Calculated properties

DFT (PBEsol) predicts that the double perovskite Sc2MnNiO6 (010) surface (film thickness 5.3 Å) (remark: not the ground state) has an electron affinity χ of 4.93 eV.
DFT (r2SCAN) predicts that the WAl (101) surface [#129] (film thickness 11.3 Å) has a WF of 3.94 eV.
DFT (r2SCAN) predicts that the (110) surface of Mo2Pd3 [I4/mmm] (3.8 Å film) has a WF of 4.52 eV.
PET-OMat-S (machine-learned potential) gives the silver antimony ditelluride (010) surface [#12] (film thickness 4.3 Å) a γ_surf of 0.14 J/m2.
DFT (r2SCAN) predicts that a sheet of MoSeTe [Pnnm] (2 layers) has an ionization potential of 5.12 eV.
DFT (r2SCAN) predicts that ZnCdAs8 [P-1] has a cell volume per atom of 23.3 Å³/atom.
rVV10 gives neutral H_i in PbSnS2 [#156] (relative to the pure elements, supercell of 36 atoms) an E_form of 1.06 eV.
HSE12s predicts that Nb_W (next to 6 Se) in W3MoS2Se6 [#8] (substituted fraction x = 1/6) (remark: doubtful) has a cell spin magnetic moment of 0.250 Bohr magnetons and a maximum local spin moment of 0.114 Bohr magnetons.
DFT (r2SCAN) gives neutral v_In (site 2 of 3) in In3Ga5P6As2 [#160] (48-atom supercell) an average outward displacement of the defect's nearest neighbors of -0.238 Å and a maximum change in position of a host atom of 0.343 Å.
SCAN gives neutral Rh_Al (site 8 of 8) in IrRh2Al8 [#1] (33-atom supercell) a DOS within ~0.4 eV of E_F of 0.344 states/eV per atom.
hybrid DFT (HSE06) gives Sc3Pt2Ag3 [#189] a DOS within ~0.2 eV of E_F of 0.558 states/eV per atom.
hybrid DFT (HSE06) gives Ir2Si [#62] a DOS within ~0.4 eV of E_F of 0.325 states/eV per atom.
hybrid DFT (HSE06) predicts that dibarium stannate [#40] has a formation enthalpy of -2.32 eV/atom.
DFT (r2SCAN) predicts that As substituting for Ge in BaAuGe [P213] (1 in 8) has a lattice constant a of 6.944 Å, an average distance from the dopant site to its 3 nearest neighbors of 2.598 Å and a relative change in volume per atom of 0.175 %.
PBEsol+DMFT predicts that N substituting for O (4-fold site) in GdCrO3 [Pnma] (1 in 24) (remark: not the ground state) has a largest long-lived d-shell local moment in the paramagnetic state of 2.879 Bohr magnetons and a maximum short-time (τ = 0) d-shell moment of 3.030 Bohr magnetons.
HISS predicts that the Mg2Pb2SnS5 (11-20) surface [#160] (film thickness 5.9 Å) has an ionization potential of 5.09 eV.